{"formula": "(10-13)[1-210] symmetric tilt grain boundary in AlB2-type TiB2", "xc": "LDA + Landauer transport", "remark": "the same calculation in r2SCAN missed its lab check on pure metals' clean boundaries; its magnetic state is unsure", "specific resistance of one spin channel alone (spin up) [fΩ m²]": 7.61, "specific resistance of one spin channel alone (spin down) [fΩ m²]": 7.61}
{"formula": "clean copper (111) surface", "case": "reaction [C4H9S]* + AlCl3 → Cl* + [C4H9S]AlCl2* at a full inhibitor layer of butanethiol (bound by BuSH → C4H9S* + ½ H2; 6.1 per nm²), less one molecule per cell,, 1.48 nm² cell", "xc": "optB88-vdW//r²SCAN+rVV10", "remark": "not checked against measurements", "reaction energy (from the separated reactants to the adsorbed products) [eV]": -1.05, "reaction energy (from the separated reactants to the separated products) [eV]": 1.06}
{"formula": "(2×1)-reconstructed Si(100) surface with one Si–OH and one Si–H per dimer, all Si–OH on the same side of the row", "case": "O atom (in C2H4O2; bonded to H and C) of reacted acetic acid (inserted into a surface Si-Si bond), coverage 0.85 per nm²", "xc": "r²SCAN on r²SCAN+rVV10 geometries", "remark": "other products may be lower", "Bader charge of O (ground state) [e]": -1.18, "Bader charge of O (with the core hole, counting its charge) [e]": -0.80, "adsorbate's gain of Bader electrons with the core hole (which overstates the charge transfer)": 0.24}
{"formula": "Ge at the bcc Mo Σ17 (530)[001] symmetric tilt grain boundary", "case": "substituting for Mo 0.5 Å from the boundary plane, one solute atom per 0.87 nm²", "xc": "r²SCAN", "remark": "this method missed its lab check", "segregation energy from a substitutional site in bulk Mo (negative if bound) [eV]": -0.67}
{"formula": "alpha-GeTe", "sg": "R3m", "case": "interstitial Cl", "xc": "r²SCAN+rVV10 with HSE06 band edges", "remark": "a lower state may be missing; the guest may have taken a host atom's site; this method missed its lab check", "lowest stable charge [e]": -1}
{"formula": "amorphous In-Ga-Zn oxide (In:Ga:Zn = 1:3:6)", "case": "O atom (neighbours Ga at 1.84 Å (which has 4 O), Ga at 1.87 Å (5 O), Zn at 1.92 Å (4 O)), defect-free, quenched sample 4, 1 eV broadening, energy scale calibrated to ZnO's measured peak", "xc": "r²SCAN with half a core hole", "remark": "such values missed their lab check; a learned potential made the glass", "onset of the O K-edge absorption (where the cross-section reaches 0.25 Mb) [eV]": 532.68, "centroid of the O K-edge absorption (over 528 to 548 eV) [eV]": 539.15, "peak energy of the O K-edge absorption (the only peak) [eV]": 537.8}
{"formula": "gaseous SnMeCl2⁻", "case": "singlet, anion of: dichloro(methyl)tin", "xc": "ωB97X-D3(BJ)", "zero-point energy [eV]": 1.010, "lowest harmonic wavenumber [cm-1]": 97, "highest harmonic wavenumber [cm-1]": 3148}
{"formula": "amorphous In-Ga-Zn oxide (In:Ga:Zn = 1:2:1)", "case": "Ga atom (bonded to 4 O; 3.64 Å from the defect) at an O vacancy holding two H (charge 0; as two H on metals; the missing O was bonded to 1 Ga and 3 Zn; nearest metals Zn at 1.7 Å, Zn at 1.9 Å, Zn at 1.9 Å, Ga at 2.4 Å and In at 3.5 Å)", "xc": "HSE06 on r²SCAN geometries", "remark": "such values missed their lab check; a learned potential made the glass; includes a lasting rearrangement of the glass", "quadrupole coupling C_Q of ⁷¹Ga [MHz]": 11.9}
{"formula": "gaseous SiHMe(OEt)2", "case": "name: diethoxy(methyl)silane (DEMS)", "xc": "ωB97M-V//ωB97X-D3(BJ)", "O 2p share of the orbital emptied by vertical ionization [%]": 68, "H 1s share of the orbital emptied by vertical ionization [%]": 16, "C 2p share of the orbital emptied by vertical ionization [%]": 12, "root-mean-square radius of the orbital emptied by vertical ionization [Å]": 2.0}
{"formula": "a 5-atom Cu cluster on monolayer MoS2", "case": "lowest form found, unreacted with the surface", "xc": "GGA-PBEsol", "remark": "the same calculation in r2SCAN+rVV10 missed its lab check", "binding energy per atom against isolated adatoms (positive if bound) [eV]": 0.72, "energy to detach one atom as an isolated adatom [eV]": 1.14, "energy per atom relative to the bulk metal [eV]": 1.56, "binding energy per atom against free atoms (positive if bound) [eV]": 2.52, "energy to split into adsorbed clusters of 3 and 2 atoms [eV]": 1.63}
{"formula": "organosilicate glass (SiCOH) with one methyl group to three Si (modelled as Si30C10O55H30)", "case": "one NO molecule, at one cell's lowest site, centred 2.82 Å from the nearest atom of the undisturbed glass, closest contact O to H 2.70 Å, at rest", "xc": "r²SCAN+rVV10", "remark": "the glass is a bond-switching model; the search can miss sites where the gas takes an electron or reacts", "harmonic wavenumber of the guest with the glass held still (highest mode) [cm-1]": 1980, "harmonic wavenumber of the guest with the glass held still (2nd highest mode) [cm-1]": 140, "harmonic wavenumber of the guest with the glass held still (3rd highest mode) [cm-1]": 80, "harmonic wavenumber of the guest with the glass held still (4th highest mode) [cm-1]": 70, "harmonic wavenumber of the guest with the glass held still (5th highest mode) [cm-1]": 50}
{"formula": "SnF4(001)", "case": "reaction SnCl3* + F* + SiCl4(g) → SnCl4* + SiFCl3(g) at a top Sn atom (originally bonded to 6 F), 1.65 nm² cell", "xc": "ωB97M-V//r²SCAN+rVV10", "remark": "not checked against measurements; a state may be metastable", "reaction energy of the ligand's uptake [eV]": -0.13}
{"formula": "non-crystalline SiCN hydrogenated to 39 at.% H (cell formula Si36N22C28H54)", "case": "one He atom, at one cell's bottleneck, in a ring of 12 Si, 5 C and 7 N atoms, centred 1.76 Å from the nearest atom of the undisturbed glass, closest contact He to H 1.93 Å", "xc": "PBE0-D3(BJ) on r²SCAN+rVV10 geometries", "remark": "not checked against measurements; the glass is a bond-switching model", "barrier to permeation (highest point of the easiest path through the glass, relative to the free gas) [eV]": 0.37, "barrier to diffusion (highest point of the easiest path through the glass, relative to the lowest site) [eV]": 0.41}
{"formula": "substitutional Rh on the Hf site in amorphous Hf41Si11N48", "case": "mean over sites", "xc": "r²SCAN", "remark": "not checked against measurements; a learned potential made the glass; some hops differ from the host atom's; some hops don't start from their lowest state; sites were chosen for an easy hop of the host's atom", "binding energy to a neighbouring Hf vacancy (positive if they attract) [eV]": -0.98, "activation energy of the vacancy hop relative to Hf's own (barrier difference less binding) [eV]": 0.05}
{"formula": "AlH(CH3)2Br* + TiBr3* -> Ti(CH3)Br3* + AlH(CH3)Br* on Al-terminated Al3Ti (110)", "xc": "optB88-vdW//rev-vdW-DF2", "remark": "this method puts whole depositions too far uphill; the program warned about an electronic state", "reaction energy (each species adsorbed separately) [eV]": -0.33}
{"formula": "bare Ru(0001)", "case": "reaction CoCp(CO)2 → C7H4CoO2* + H* (by C-H scission; CoCp(CO)2 = dicarbonyl(cyclopentadienyl)cobalt) at a full inhibitor layer of acetylacetone (enol) (bound by Hacac → C5H7O2* + ½ H2; 2.5 per nm²), 1.57 nm² cell, gas at 10 Pa", "xc": "transition-state theory on rev-vdW-DF2//r²SCAN+rVV10", "remark": "not checked against measurements; the inhibitors move aside, over an unknown barrier; with estimated vibrations", "Arrhenius activation energy of the reaction from the adsorbed state (250 °C) [eV]": 0.95, "log10 of the rate constant of the reaction from the adsorbed state in s⁻¹ (250 °C)": 2.5, "log10 of the reverse rate constant in s⁻¹ (250 °C)": 9.4, "log10 of the reaction probability per collision (250 °C)": -9.9}
{"formula": "cubic scandium sesquioxide", "sg": "Ia-3, no. 206", "case": "C interstitial (C_i)", "xc": "DD-RSH-CAM", "remark": "a lower state may be missing; the host's gap may be too wide; this method missed its lab check", "transition level above valence band (+4/+2) [eV]": 3.67, "transition level below conduction band (+4/+2) [eV]": 3.61, "transition level above valence band (+2/+1) [eV]": 4.30, "transition level below conduction band (+2/+1) [eV]": 2.98, "transition level above valence band (+1/0) [eV]": 4.86, "transition level below conduction band (+1/0) [eV]": 2.42}
{"formula": "zincblende gallium monoarsenide", "case": "O interstitial (O_i), charge -2, no free-carrier scattering, 1e20 defects/cm³", "xc": "PBEsol (partly with r²SCAN force constants) + T-matrix and Boltzmann transport", "remark": "the same calculation in r2SCAN missed its lab check on dopants that give free carriers; the defect's scattering is probably a little low", "lattice thermal conductivity at 200 K [W/(m K)]": 28.2, "lattice thermal conductivity at 400 K [W/(m K)]": 16.1, "lattice thermal conductivity at 600 K [W/(m K)]": 11.3}
{"formula": "β-Si3N4(0001) with surface group densities of 6.0 nm⁻² for NH2 and 6.0 nm⁻² for NH", "case": "etch step (*N)2(*NH)SiBr + H2O(g) → (*N)2SiBr(OH)···*NH2 (H2O adding across the Si-N back bond (to *NH)), 1.50 nm² cell", "xc": "HSE06-D3(BJ)//r²SCAN+rVV10", "remark": "r2SCAN+rVV10 missed its lab check on barriers; a lower path may exist; other bonds change too; the product isn't quite the equation's", "reverse barrier [eV]": 2.73}
{"formula": "a 3-atom Co cluster on monolayer 1T-PtSe2", "case": "lowest flat-lying form", "xc": "r²SCAN+rVV10", "shortest Co-Co distance within the cluster [Å]": 2.37, "shortest distance to a surface Se atom [Å]": 2.27, "net Bader charge on the cluster [e]": 1.26, "net Hirshfeld spin moment on the cluster [μB]": 5.9, "adhesion energy against the free cluster frozen in this shape (positive if bound) [eV]": 3.90}
{"formula": "Ca + Fe system (two neutral atoms in free space)", "case": "lowest electronic state found, spin-unrestricted", "xc": "scalar-relativistic r²SCAN", "net number of unpaired spins (0.2 Å apart)": 2, "net number of unpaired spins (0.25 Å apart)": 2, "net number of unpaired spins (0.3 Å apart)": 2, "net number of unpaired spins (0.35 Å apart)": 2, "net number of unpaired spins (0.4 Å apart)": 2, "net number of unpaired spins (0.45 Å apart)": 2}
{"formula": "amorphous In-Ga oxide (In:Ga = 1:1)", "case": "O atom (neighbours Ga at 1.82 Å (which has 4 O), Ga at 2.05 Å (5 O), In at 2.19 Å (5 O); 2.48 Å from the defect) at an O vacancy holding one H (charge -1; as H on metal; the missing O was bonded to 1 In and 2 Ga; nearest metals In at 1.5 Å, Ga at 1.7 Å, Ga at 2.7 Å, Ga at 3.5 Å and In at 3.7 Å)", "xc": "LAK ΔSCF on r²SCAN geometries", "remark": "not checked against measurements; a learned potential made the glass; metals trap two of the electrons, and in HSE06 such forms are almost never as stable as charge +1; without the cell's charged background, about 0.2 eV higher per unit of positive charge", "core-level O 1s binding-energy shift (relative to its element's mean in the defect-free film) [eV]": -0.59}
{"formula": "first intermediate in the aqueous cleavage of the Sn-N bond of Sn(OH)3-NHSn(OH)3 (a cluster model of the oxidised surface of a nitride of Sn) by HF2⁻", "case": "3 further explicit waters, etchant at 1 mol/L, a path on which the metal first binds the new group; at this point: with the bond whole and a new group other than water on the metal", "xc": "ωB97M-V/SMD//B3LYP-D4", "Sn-N Wiberg bond order (bond to the leaving group)": 0.46, "intrinsic atomic orbital charge on the central Sn [e]": 1.96, "intrinsic atomic orbital charge on the leaving N [e]": -0.96, "Sn-F Wiberg bond order (new bond)": 0.44}
{"formula": "gas-phase reaction Al(EtCp)Cl2 → Al(CH3)Cl2 + cyclo[C(CH2)CHCHCHCH]", "xc": "CCSD(T)//PBE0-D3(BJ)", "remark": "the same calculation in ωB97M-V missed its lab check on main-group barriers; a bond opens before this saddle, over an unknown barrier", "activation enthalpy at 298 K (one step) [kJ/mol]": 211.0}